Calculated properties

## tetragonal Ir5Ge7 in I4mm, #107, neutral Ge-on-Ir antisite defect (Ge_Ir) (10-fold site), supercell of 36 atoms
SG4 results
density of states within about 0.4 eV of the Fermi level: 0.230 states/eV per atom

## Na2CrO4 in I-42m
PBEsol results
shear modulus (Hill average): 7.37 GPa
Young's modulus (Hill average): 20.29 GPa
elastic constant C11: 41.26 GPa
elastic constant C12: 22.00 GPa
elastic constant C13: 23.03 GPa